| crystal | space group | case | method | remark | result |
|---|---|---|---|---|---|
| amorphous In-Ga-Zn oxide (In:Ga:Zn = 2:1:1) | - | O atom (bonded to 1 In, 1 Ga and 1 Zn; 2.66 Å from the defect) at an O vacancy holding two H (charge +2; as one H on metal and a hydroxyl; the missing O was bonded to 2 Ga and 1 Zn; nearest metals Ga at 1.8 Å, Ga at 1.9 Å, Zn at 2.1 Å, Ga at 2.5 Å and Ga at 3.7 Å) | HSE06 on r2SCAN geometries | such values missed their lab check; a learned potential made the glass | ¹⁷O quadrupolar coupling constant C_Q 5.74 MHz |
| 4H-SiC | P63mc | Ti on Si's site, 4H polytype, charge -1, spin 1/2, on the quasi-cubic site of Si, about C1 symmetry, nucleus: Si with 4 C at 1.84 to 1.90 Å, 3.18 Å from the atom with the most spin, the higher in isotropic coupling's size of 2 such | DD-PBE0 on HSE06 geometries | not fully relaxed; sensitive to the k-mesh; rough, as it's sensitive to the k-mesh; the isotropic part lacks core polarization | isotropic hyperfine constant a(²⁹Si) -42.6 MHz; anisotropic ²⁹Si hyperfine constant b (A∥ = a + 2b) -1.52 MHz |
| Si | - | Ge interstitial, charge +1, spin 1/2, about C3v symmetry, nucleus: Si with 4 Si at 2.35 to 2.36 Å, 4.51 Å from the atom with the most spin, mean of 3 alike | DD-PBE0 on HSE06 geometries | this charge is never the stable one; probably depends on the cell's size; the isotropic part lacks core polarization | isotropic hyperfine constant a(²⁹Si) -59.2 MHz; anisotropic ²⁹Si hyperfine constant b (A∥ = a + 2b) -1.20 MHz |
| gas-phase reaction ZnH(NH2) → Zn + NH3 | - | - | ωB97M(2)//PBE0-D3(BJ) | not checked against measurements | one-step activation enthalpy at 298 K 285.0 kJ mol⁻¹ |
| Mo-substituted orthorhombic Pca2_1 ZrO2 (Mo on 6.25% of cation sites) compensated by vacancies on 3.12% of cation sites | - | fully relaxed, single Zr29Mo2O64 SQS | DFT (PBEsol) | not checked against measurements | tr(ε∞)/3 5.72 |
| cleavage of bromine from surface-bound SiBr3Cl, with SiBr2Cl and Br both staying adsorbed, on tetragonal WSi2(112) terminated by silicon | - | - | harmonic transition-state theory on RPBE//rev-vdW-DF2 | - | base-10 logarithm of the per-site reverse rate constant in s⁻¹ at 300 °C and unit coverages -6.5; log10 of the reactive sticking coefficient at 300 °C -12.2 |
| step Sc(N(CH3)2)* → Sc* + N(CH3)2* on the Al/Sc-terminated Al3Sc(111) surface | - | - | harmonic transition-state theory on r2SCAN+rVV10//rev-vdW-DF2 | the same calculation in rev-vdW-DF2 missed its lab check on barriers | 200 °C forward rate constant, log10(k/s⁻¹) -2.4; 300 °C forward rate constant, log10(k/s⁻¹) 0.3; 400 °C forward rate constant, log10(k/s⁻¹) 2.3; base-10 logarithm of the per-site reverse rate constant in s⁻¹ at 300 °C and unit coverages 9.4 |
| SiCl3CH3 adsorbed on the (111) facet of CoSi2 with Si as the terminating layer | - | - | rev-vdW-DF2 | - | intra-adsorbate C–H bond length 1.10 Å; intra-adsorbate C–Si bond length 1.85 Å; max. Si-Cl bond length (adsorbate) 2.06 Å |
| amorphous SiO2 with a surface OH density of 4.1 nm⁻² | - | band of the O-H stretch of hydrogen-bonded OH bonded to Si (the highest in wavenumber of 3 such; one mode per cell) at the reacting site before the step O-H* + O-Hf(C5H5)(NMe2)2* → (O)2Hf(C5H5)(NMe2)* + HNMe2 (earlier: HfCp(NMe2)3 binds at O-H and loses NMe2 as HNMe2), simulation cell of 1.5 nm² | r2SCAN+rVV10 | such values missed their lab check in r2SCAN+rVV10; one small patch, and a learned potential made the glass; rough for a hydrogen-bonded group | anharmonic wavenumber ν̃_anh (Morse approximation) 3306 cm⁻¹ |
| freestanding Hf0.5Zr0.5O2 membrane with (110) faces and 8 cation layers, derived from the monoclinic P21/c polymorph | - | ordered in alternate Hf and Zr planes, both in-plane lattice constants strained by -3%, zero adsorbate coverage | HSE06 on r2SCAN+rVV10 geometries | not checked against measurements; the k-mesh can miss a band edge | IE (higher-E_vac face) 6.53 eV; depth of the valence band maximum below the lower of the two surface vacuum levels 6.49 eV; electron affinity referenced to the higher of the slab's two vacuum levels 1.51 eV; E_vac − E_CBM on the side where the vacuum level is lower 1.47 eV; calculated band gap Eg (counting any surface states) 5.02 eV |
| Mo(110) (clean surface) | - | reaction C2F3O* → CF3* + CO* at a full inhibitor layer of CF3COOH (bound by CF3COOH → C2OF3* + O* + ½ H2; 3.9 per nm²), supercell area of 1.54 nm² | transition-state theory on r2SCAN+rVV10 | this method missed its lab check on layers' densities and losses | Arrhenius Ea,fwd at 250 °C 1.86 eV; log10(A/s⁻¹) for the forward reaction at 250 °C 13.1; log10 of the forward rate coefficient in s⁻¹ at 250 °C -4.8; log10 of the forward rate per site in s⁻¹ at 250 °C, ignoring the reverse reaction -4.8 |
| B-Nb2O5 | - | Nb-site Cr, best-case growth conditions for incorporation, μ_Cr = -4.59 eV and μ_Nb = -7.36 eV with the elemental standard states as zero | r2SCAN with HSE06 band edges | not checked against measurements | formation energy in the +1 charge state with the Fermi level at the valence band maximum -0.12 eV; formation energy in the 0 charge state with the Fermi level at the valence band maximum 1.69 eV; formation energy in the -1 charge state with the Fermi level at the valence band maximum 3.93 eV; formation energy in the -2 charge state with the Fermi level at the valence band maximum 6.21 eV; defect formation energy at mid-gap 1.69 eV |
| a-InGaZnO4 model prepared by cooling at 270 K/ps | - | O atom (bonded to 1 In, 1 Ga and 1 Zn at 1.84 to 2.09 Å), quenched structure 1, no defects | HSE06 on r2SCAN geometries | such values missed their lab check; a learned potential made the glass | ¹⁷O quadrupolar coupling constant C_Q -5.97 MHz |
| gas-phase reaction Te(OEt)2 + NH3 → Te(NH2)(OEt) + EtOH | - | - | transition-state theory on ωB97M(2)//PBE0-D3(BJ) | not checked against measurements; the barrier from the reactants' complex may be much higher | common logarithm of the pseudo-unimolecular rate constant in s⁻¹ at 200 °C with the co-reactant at 100 Pa -6.6; common logarithm of the pseudo-unimolecular rate constant in s⁻¹ at 300 °C with the co-reactant at 100 Pa -5.0; common logarithm of the pseudo-unimolecular rate constant in s⁻¹ at 400 °C with the co-reactant at 100 Pa -3.8 |
| added Al atom in a-TiSi | - | atom relaxed after insertion at the largest voids, unweighted mean over sites | r2SCAN meta-GGA | a learned potential made the glass | Bader partial charge of aluminum at rest, not at the saddle point 1.28 e; Bader volume of Al at its equilibrium site 8.9 Å^3; μ(Al) at the equilibrium site 0.0 μB; relaxed NN distance around Al 2.39 Å |
| Si30C10O55H30 model of organosilicate glass (SiCOH) with a methyl-to-silicon ratio of 1:3 | - | reaction Si-O + H2 → Si-H + H-O of one molecule with one Si-O bond, one scissile bond of 1.62 Å selected for a low-lying transition state, with 4 O around the target Si and 2 Si around the leaving O, whose other bond is at 122° to it | r2SCAN+rVV10 | barely checked against measurements; the glass is a bond-switching model; probably about 0.2 eV too low, to judge by coupled cluster on molecules | energy of the activated complex relative to the free gas and the bare glass 2.11 eV; energy barrier relative to the most stable pre-reaction complex at the bond 2.20 eV |
| the Σ13 (320)[001] symmetric tilt grain boundary in bcc W | - | - | DFT (PBEsol) | the same calculation in r2SCAN missed its lab check | specific grain boundary energy 2.433 J m-2 |
| Cu2O(100) with 5.6 bridging OH/nm² (model of native copper oxide) | - | reaction C6H6N* + H2O → aniline + OH* at a full inhibitor layer of aniline (bound by aniline + OH* → C6H6N* + H2O; 4.2 per nm²), supercell area of 1.43 nm² | r2SCAN+rVV10 | - | product-state length of the newly formed O–Cu bond 1.85 Å |
| the gas-phase reaction Al(C2H5)2(acac) → AlH(C2H5)(acac) + C2H4 | - | acac: acetylacetonate | ωB97M(2)//PBE0-D3(BJ) | the same calculation in ωB97M-V missed its lab check on main-group barriers | ΔH‡(298 K), single step 229.2 kJ mol⁻¹ |
| NiSi | Pnma | freestanding 2.34 nm (010) film, 14-atomic-layer-thick film | RPBE on rescaled r2SCAN geometries | this method missed its lab check on elements' work functions | work function Φ 4.66 eV |
| gas-phase reaction Ru(C2H5)Cp(CO)2 + cyclo[OSiH2OSiH2] → Ru(OSiH2OSiH2CH2CH3)Cp(CO)2 | - | second reactant: a molecular model of a siloxane ring of two Si; surface modeled: silica | ωB97X-D3(BJ) | - | reaction entropy change ΔS at 298 K and a pressure of 1 bar -146.1 J/(mol K); reaction zero-point energy change ΔE_ZPE 1.2 kJ mol⁻¹ |
| hexafluoroacetylacetone (enol) adsorbed on bare α-MoO3(010) | - | adsorbed as the whole molecule, 0.77 per square nanometre | RPBE-D3//r2SCAN+rVV10 | not checked against measurements | adsorbate binding energy Eb (more negative = stronger binding) -0.27 eV |
| AlN:Sc (8.33 cat%), layered hexagonal structure with the layers fixed flat | - | epitaxially strained to the (0001) plane of the wurtzite phase at 0% biaxial strain, single Al44Sc4N48 SQS | DFT-LDA | not checked against measurements | a 3.125 Å; c-axis lattice constant 4.361 Å |
| a free-standing (01-12) film of 8 cation layers cut from α (corundum, R-3c) Al2O3 | - | indexed on a 4.8 × 4.8 × 13.0 Å cell, with 2 H2O taken up on each face per 24 Å² cell | r2SCAN+rVV10 | not checked against measurements | cation layer 1–2 spacing (surface layer = 1, avg. of both sides) 1.469 Å; cation layer 2–3 spacing (surface layer = 1, avg. of both sides) 2.047 Å; cation layer 3–4 spacing (surface layer = 1, avg. of both sides) 1.419 Å; cation layer 4–5 spacing (surface layer = 1, avg. of both sides) 2.056 Å |
| amorphous HfO2 with 6.7 OH per nm² | - | reaction O-H* + Hf(MeCp)2Me2 → O-Hf(MeCp)Me2* + MeCpH (Hf(MeCp)2Me2 = dimethylbis(methylcyclopentadienyl)hafnium) at a full inhibitor layer of (dimethylamino)trimethylsilane (bound by SiMe3(NMe2) + H* → SiC3H9* + C2H7N; 2.5 per nm²), 1.19 nm² cell, gas at 10 Pa | transition-state theory on HSE06-D3(BJ)//r2SCAN+rVV10 | not checked against measurements; from a constrained structure, not a true saddle; one patch of a glass that a learned potential made; the final products' energy is unknown; with estimated vibrations | common logarithm of the net per-site reaction rate in s⁻¹ at 150 °C, competition from other reactions ignored -38.3; common logarithm of the net per-site reaction rate in s⁻¹ at 250 °C, competition from other reactions ignored -31.5; common logarithm of the net per-site reaction rate in s⁻¹ at 350 °C, competition from other reactions ignored -26.8 |
| reaction I2* → 2 I* on Si-terminated TaSi2(10-12) | - | - | harmonic transition-state theory on RPBE//rev-vdW-DF2 | the surface itself rearranges; the saddle is mainly another motion than the bond's breaking | base-10 logarithm of the per-site reverse rate constant in s⁻¹ at 300 °C and unit coverages -3.9 |
| AlP | F-43m | slip by 1/6[11-2] on (111), in the glide set | HSE06 on r2SCAN geometries | not checked against measurements | unstable stacking fault energy γ_usf with relaxation only normal to the slip plane 1481 mJ/m²; GSFE at full slip (normal relaxation only) 18.0 mJ/m² |
| decomposition of surface-bound CH3CH2C(O)CHCHCHCH to surface-bound CH3CH2C(O)CCHCHCH and hydrogen adatom on Co(0001) | - | - | r2SCAN+rVV10//rev-vdW-DF2 | the same calculation in rev-vdW-DF2 missed its lab check | ETS − EIS, with the adsorbed reactant as initial state 0.84 eV |
| the gas-phase protolysis SiHCl3 + HI → SiHCl2I + HCl | - | - | ωB97X-D3(BJ) | - | reaction entropy change ΔS at 298 K and a pressure of 1 bar 9.2 J/(mol K); reaction zero-point energy change ΔE_ZPE 1.4 kJ mol⁻¹ |
| beryllium–sodium neutral-atom pair in isolation | - | ΔE = E_pair − ΣE_atom, lowest electronic state identified | scalar-relativistic MP2 | not checked against measurements | V(r = 0.25 Å) 708.5 eV; V(r = 0.3 Å) 498.3 eV; V(r = 0.35 Å) 373.1 eV; V(r = 0.4 Å) 282.3 eV; V(r = 0.45 Å) 212.4 eV; V(r = 0.5 Å) 159.8 eV |
| wurtzite GaN doped with 16.7% Lu on the cation sites | - | (0001) film, +3% biaxial strain, Ga40Lu8N48 SQS cell, homogeneous polarization switching via the h-BN-like structure | DFT (PBEsol) | the same calculation in r2SCAN+rVV10 missed its lab check; real films switch at far lower fields | forward intrinsic coercive field (maximum-slope estimate from the switching path) 24.9 MV/cm; Ec (intrinsic, max. path slope, backward) 25.1 MV/cm |
| ruthenium in place of an tantalum atom in amorphous TaN | - | avg. over sites | r2SCAN meta-GGA | not checked against measurements; a learned potential made the glass; some hops differ from the host atom's; some hops don't start from their lowest state; sites were chosen for an easy hop of the host's atom | energy gained on bringing a Ta vacancy from far away to a neighbouring site -0.19 eV; vacancy-assisted diffusion activation energy measured from the Ta self-diffusion value (difference of migration barriers, less the binding to the vacancy) -1.06 eV |